{"formula": "Si(100) 2×1 with both atoms of every dimer bearing one H", "case": "etch step (*Si)SiH3 + H(g) → *Si• + SiH4(g) (H• breaking the last Si-Si back bond; once the site has reacted with 2 H2), simulation cell with a 1.18 nm² cross-section parallel to the surface", "xc": "HSE06-D3(BJ)//r²SCAN+rVV10 with a ωB97M-V cluster correction", "remark": "not checked against measurements", "reaction energy with products still adsorbed, relative to the separated reactants [eV]": -1.62}
{"formula": "reaction Ti(N(CH3)2)2(NH2)Cl* → Ti(N(CH3)2)2(HCl)(NH)* on N/Ti-terminated TiN(100)", "xc": "r²SCAN+rVV10//rev-vdW-DF2", "remark": "this method puts whole depositions too far uphill", "energy of reaction with all species adsorbed separately [eV]": 2.73}
{"formula": "reaction Rh(Me-amd)(CO)2* + O* → Rh(CH3NC(CH3)NCH2)(CO)2* + OH* on Rh(111)", "case": "Me-amd: N,N'-dimethylacetamidinate", "xc": "optB88-vdW//rev-vdW-DF2", "remark": "this method puts whole depositions too far uphill; a bond is so stretched that an adsorbate may be little more than its pieces; a ligand is bound by another atom than usual", "energy of reaction with all species adsorbed separately [eV]": 0.09}
{"formula": "non-crystalline SiO2 with 4.1 surface OH groups per square nanometer", "case": "reaction O-[C4H12NSi]* + HfCp(OMe)3 → O-Hf(C5H5)(OMe)2* + [C4H12NSi]OMe (HfCp(OMe)3 = (cyclopentadienyl)trimethoxohafnium) at a full inhibitor layer of bis(dimethylamino)dimethylsilane (bound by SiMe2(NMe2)2 + H* → SiC4H12N* + C2H7N; 2.1 per nm²), cell footprint 1.45 nm²", "xc": "optB88-vdW//r²SCAN+rVV10", "remark": "not checked against measurements; one patch of a glass that a learned potential made; the separated products may be too high; the slab has a lower form", "ΔE, separated reactants → separated products [eV]": -0.05}
{"formula": "reaction HI* → H* + I* on Ni/Si-terminated NiSi(010) (axes b < a < c)", "xc": "optB88-vdW//rev-vdW-DF2", "remark": "not checked against measurements", "energy of reaction with all species adsorbed separately [eV]": -1.59}
{"formula": "surface decomposition of WOI3* to WOI2* + I* on the Si termination of tetragonal-phase WSi2(112)", "xc": "RPBE//rev-vdW-DF2", "remark": "this method puts whole depositions too far uphill; the surface itself rearranges", "energy of reaction with all species adsorbed separately [eV]": -0.88}
{"formula": "dissociation step *CCC → *C2 + *C on the Si-terminated (111) facet of NiSi2", "xc": "optB88-vdW//rev-vdW-DF2", "remark": "not checked against measurements", "energy of reaction with all species adsorbed separately [eV]": 0.85}
{"formula": "CH3CH2CH2CH3* → CH3CH2CH2CH2* + H* on the Al-terminated Al3Ti(110) surface", "xc": "RPBE//rev-vdW-DF2", "remark": "not checked against measurements", "energy of reaction with all species adsorbed separately [eV]": 0.84}
{"formula": "the reaction CHCCCHO* → CCCHO* + CH* on Mo(110)", "xc": "rev-vdW-DF2", "remark": "not checked against measurements", "energy of reaction with all species adsorbed separately [eV]": -0.43}
{"formula": "Hf2Si2O5N2 (amorphous)", "case": "reaction Si-O + H2O → Si-OH + H-O of one molecule with one Si-O bond, mean of representative bonds, n = 3", "xc": "r²SCAN on r²SCAN+rVV10 geometries", "remark": "the same calculation in r2SCAN+rVV10 missed its lab check on reaction energies; a learned potential made the glass; the search is unsure in glasses with a metal; at some sites the attacked bond doesn't fully break", "energy of reaction from the separated gas molecule and glass, negative when energetically favored [eV]": 0.74}
{"formula": "0.25 ML O(hcp)/Ru(0001) in the (2×2) phase", "case": "reaction SiMe3(NMe2) → C5H14NSi* + H* (by C-H scission, on the surface's metal atoms; SiMe3(NMe2) = (dimethylamino)trimethylsilane), cell footprint 1.01 nm²", "xc": "rev-vdW-DF2//r²SCAN+rVV10", "remark": "not checked against measurements", "ΔE_rxn (separated reactants → adsorbed products) [eV]": -0.67}
{"formula": "elementary step CH3C(C)NC* + * → CH3CC* + CN* on Ni(111)", "xc": "r²SCAN+rVV10//rev-vdW-DF2", "remark": "not checked against measurements", "energy of reaction with all species adsorbed separately [eV]": -0.30}